DFT results

[DFT-HSE06] CN₄Si₂ (space group Aea2), under uniaxial strain of +1% in the [010] direction, other dimensions fixed (remark: doubtful): hole eff. mass (directional harmonic avg.) = 1.925 mₑ
[DFT-r2SCAN] Cd₇STe₆ (space group I4̄m2), same cell size and shape as Hg₇STe₆: nearest-neighbor distance averaged over all atoms = 2.796 Å, ⟨d⟩ from the Cd site to its 4 NNs = 2.811 Å
[SG4] PPbPt₅ (space group P4/mmm), biaxial ε∥ = +2.4%, (110) plane: DOS near EF (about ±0.2 eV) = 0.391 states/eV per atom, energy relative to the unstrained structure = 21.32 meV atom⁻¹, avg. in-plane stress (+ = tension) = 8.470 GPa
[DFT-PBEsol] F₂I₂Rb₂Sr (space group I4/mmm), same cell size and shape as Rb₂CaF₂I₂: C13 = 8.60 GPa, C33 = 42.76 GPa, C44 = 8.56 GPa, Poisson's ratio (Hill) = 0.272, longitudinal wave velocity of the polycrystalline aggregate = 3.372 km/s, transverse acoustic velocity vT in polycrystalline form = 1.887 km/s
[DFT-r2SCAN] Al8Sb7As (space group Fmm2): crystal density = 4.143 g/cm^3, nearest-neighbor distance averaged over all atoms = 2.611 Å, cell length a = 8.656 Å, b-axis lattice constant = 17.31 Å, unit-cell parameter c = 12.23 Å, ⟨d⟩ from the Sb site to its 4 NNs = 2.672 Å
[LAK] Au₄Ba₂InSi₃ (space group P4̄m2): average volume per atom = 24 Å³/atom
[r2SCAN-L] HfLa₆Sc₂ (space group C2/m), C2/m chemical order, 33% hetero-pairs: DOS near EF (about ±0.4 eV) = 1.470 states/eV per atom
[PET-OMAD-S (machine-learned potential)] AsGaIn₅P₅ (space group P3m1): VRH shear modulus G = 30.17 GPa, Hill-averaged Young's modulus = 78.16 GPa, C11 = 109.1 GPa, C12 = 42.86 GPa, C13 = 36.93 GPa, C33 = 121.6 GPa